DFT results

the gas-phase ion-pair formation e⁻ + HfCp2(NH2) → HfCp(NH2)⁺ + Cp⁻ + e⁻ was studied in B2GP-PLYP-D3(BJ)//ωB97X-D3(BJ) (remark: not checked against measurements), where its thermochemical threshold energy at 0 K equals 8.91 eV.